{"compound": "Co₂V₃Zr", "space_group": "Fmm2", "method": "PET-OMat-S (machine-learned potential)", "remark": "doubtful: the cell and its end members may not have kept one structure", "mixing energy relative to V₂Co and Zr₂Co in the I4/mcm structure [meV atom⁻¹]": 87.75}